We ran DFT-PBE on orthorhombic HfGeO4 (hafnium germanate) (Cmmm) and found that its formation energy is -2.5 eV per atom.